Task: estimate the PBEsol+DMFT result for Ti3RuCoCu (#139) (+1.5% (001) biaxial strain, out-of-plane dimension fixed).
Answer: largest screened d-shell local moment in the paramagnetic phase 0.576 μB, maximum short-time (τ = 0) d-shell moment 1.637 μB and effective mass enhancement 1.510